Calculated properties

[PBE0-D3(BJ)//ωB97X-D3(BJ)] gaseous CrCp(OH), name: (cyclopentadienyl)(hydroxo)chromium (remark: not checked against measurements): vertical ionization energy = 6.91 eV, adiabatic ionization energy = 6.44 eV, adiabatic electron affinity = 0.60 eV, anion vertical detachment energy = 1.21 eV
[PBE0-D3(BJ)//ωB97X-D3(BJ)] gaseous Mg(OiPr)2, name: diisopropoxomagnesium (remark: not checked against measurements): vertical ionization energy = 8.66 eV, adiabatic ionization energy = 8.62 eV, adiabatic electron affinity = 0.56 eV, anion vertical detachment energy = 1.42 eV
[r2SCAN-D4//ωB97X-D3(BJ)] gaseous Ni(dmae)2, name: bis(2-dimethylaminoethoxo)nickel (remark: not checked against measurements): vertical ionization energy = 5.93 eV, adiabatic ionization energy = 5.73 eV, adiabatic electron affinity = -0.02 eV, anion vertical detachment energy = 0.50 eV
[r2SCAN-D4//ωB97X-D3(BJ)] gaseous RhCp(vtms), name: (cyclopentadienyl)(vinyltrimethylsilane)rhodium (remark: not checked against measurements): vertical ionization energy = 6.42 eV, adiabatic ionization energy = 6.22 eV, adiabatic electron affinity (the anion is rearranged) = 1.03 eV, anion vertical detachment energy (the anion is rearranged) = 1.72 eV
[CCSD(T)//ωB97X-D3(BJ)] gaseous WF4(NH2), name: amidotetrafluorotungsten (remark: not checked against measurements): vertical ionization energy = 8.91 eV, adiabatic ionization energy = 8.55 eV, vertical electron affinity = 0.97 eV, adiabatic electron affinity = 1.57 eV, anion vertical detachment energy = 2.22 eV
[CCSD(T)//ωB97X-D3(BJ)] gaseous MoOCl(OiPr), name: chloro(isopropoxo)oxomolybdenum (remark: not checked against measurements): vertical ionization energy = 8.26 eV, adiabatic ionization energy = 7.91 eV, vertical electron affinity = 1.38 eV, adiabatic electron affinity = 1.57 eV, anion vertical detachment energy = 1.67 eV
[CCSD(T)//ωB97X-D3(BJ)] gaseous In(iPr)2, name: diisopropylindium (remark: not checked against measurements): vertical ionization energy = 6.34 eV, adiabatic ionization energy = 5.58 eV, vertical electron affinity = 0.97 eV, adiabatic electron affinity = 1.43 eV, anion vertical detachment energy = 1.64 eV
[PBE0-D3(BJ)//ωB97X-D3(BJ)] gaseous Ru(NH2)(hfac)(CO)2, name: amidodicarbonyl(hexafluoroacetylacetonato)ruthenium (remark: not checked against measurements): vertical ionization energy = 8.50 eV, adiabatic ionization energy = 7.89 eV, vertical electron affinity = 1.44 eV, adiabatic electron affinity = 2.00 eV, anion vertical detachment energy = 3.28 eV
[ωB97M-V//ωB97X-D3(BJ)] gaseous MnCp(C2H4)(CO)2, name: dicarbonyl(cyclopentadienyl)(ethylene)manganese (remark: not checked against measurements): vertical ionization energy = 7.31 eV, anion vertical detachment energy (the anion is in loosely held pieces) = 1.65 eV
[CCSD(T)//ωB97X-D3(BJ)] gaseous TiCl3(OEt), name: trichloro(ethoxo)titanium (remark: not checked against measurements): vertical ionization energy = 11.21 eV, vertical electron affinity = 1.35 eV
[CCSD(T)//ωB97X-D3(BJ)] gaseous TaCl4(NHMe), name: tetrachloro(methylamido)tantalum (remark: not checked against measurements): vertical ionization energy = 10.18 eV, adiabatic ionization energy = 8.96 eV, vertical electron affinity = 1.87 eV, adiabatic electron affinity = 2.15 eV, anion vertical detachment energy = 2.40 eV
[ωB97M-V//ωB97X-D3(BJ)] gaseous Rh(iPr-amd)(C2H4), name: (N,N'-diisopropylacetamidinato)(ethylene)rhodium (remark: not checked against measurements): vertical ionization energy = 6.66 eV, adiabatic ionization energy = 6.37 eV, vertical electron affinity = 0.02 eV, adiabatic electron affinity = 0.91 eV, anion vertical detachment energy = 1.66 eV
[r2SCAN-D4//ωB97X-D3(BJ)] gaseous SbCl3(SMe2), name: trichloro(dimethyl sulfide)antimony (remark: not checked against measurements): vertical ionization energy = 8.63 eV, adiabatic ionization energy (the cation is in loosely held pieces) = 8.15 eV, vertical electron affinity = 0.31 eV, adiabatic electron affinity = 1.73 eV, anion vertical detachment energy = 3.24 eV
[r2SCAN-D4//ωB97X-D3(BJ)] gaseous VH(OEt)3, name: triethoxohydridovanadium (remark: not checked against measurements): vertical ionization energy = 6.98 eV, adiabatic ionization energy (the cation is rearranged) = 6.44 eV, vertical electron affinity = 0.26 eV, adiabatic electron affinity = 1.20 eV, anion vertical detachment energy = 1.92 eV
[CCSD(T)//ωB97X-D3(BJ)] gaseous Fe(CO)2(NO), name: dicarbonyl(nitrosyl)iron (remark: not checked against measurements): vertical ionization energy = 7.63 eV, adiabatic ionization energy = 7.20 eV, vertical electron affinity = 1.39 eV
[CCSD(T)//ωB97X-D3(BJ)] gaseous GaBr3(OMe2), name: tribromo(dimethyl ether)gallium (remark: not checked against measurements): vertical ionization energy = 10.19 eV, adiabatic ionization energy = 9.52 eV, adiabatic electron affinity (the anion is in loosely held pieces) = 1.20 eV, anion vertical detachment energy (the anion is in loosely held pieces) = 3.33 eV